Computed values

Formula & Space group & Case & Theory & Remark & Result \\
\hline
trigonal Ti₆N & P-31m & C substitutional on N, substitution level 1/4 & DFT-r2SCAN & - & electronic DOS in a window of about ±0.4 eV centered on the Fermi energy 0.833 states/eV per atom \\
tetragonal Cr₃Rh₄ & I4/mmm & (1 0 0) surface plane, film 6.6 angstroms in thickness & r2SCAN+rVV10 & doubtful & spin polarization ratio near the Fermi energy 24.20 %; max. atomic spin moment ms 3.212 μB \\
monoclinic Ga₆Te₃SeS₂ & Cm & sheet, 1-layer & DFT (LDA) & - & calculated bandgap 1.53 eV \\
beta′-Mg₉Si₅ & - & Ru substitutional on Si (site 1 of 3), substitution level 1/10 & TM & - & substitution energy E_sub 2.18 eV \\
tetragonal Zr₂FeSi₂ & P4/mbm & (1 0 0) surface plane, film 6.1 angstroms in thickness & BEEF-vdW & doubtful: it includes the strain energy of another functional's geometry & γ_surf 2.26 J m-2 \\
monoclinic ZrMoS₂Te₂ & Cm & sheet, 2 ML & HSE06+D3(BJ) & - & calculated bandgap 0.00 eV \\
monoclinic Li₂H₆S₃O & Cm & - & rev-vdW-DF2 & - & volume per atom 13.7 Å3/atom \\
monoclinic K₂CaSn₂S₄ & C2/m & (0 1 0) surface plane, film 4.0 angstroms in thickness & r2SCAN+rVV10 & - & EA 3.09 eV \\
orthorhombic Ca₅InSi₂ & Fmmm & neutral Ca vacancy defect (14-fold site), 32 atoms per supercell & DFT-HSE06 & - & electronic DOS in a window of about ±0.4 eV centered on the Fermi energy 0.559 states/eV per atom \\
tetragonal NbZnGa & P4/nmm & (1 0 0) surface plane, film 9.2 angstroms in thickness & DFT-HSE06 & - & work function φ 4.33 eV \\
rhombohedral Y₂ScAlO₆ & R-3 & (11-20) surface plane, film 5.5 angstroms in thickness & DFT-HSE06 & - & IP 7.01 eV \\
hexagonal HfCo₆As₄ & P-6m2 & - & DFT-PBEsol & - & unit cell dimension a 6.692 Å; c-axis lattice parameter 3.539 Å \\